First-principles data

Compound  Space group  Functional  E_form [eV atom⁻¹]
Al3Rh2Ir  No. 123  TPSS  -1.05
YLa2Ag  No. 119  r²SCAN  0.05
Pb3Zn2SeTe4  R3m  GGA-PBEsol  -0.29
NiIrMo2  No. 47  BEEF-vdW  -0.14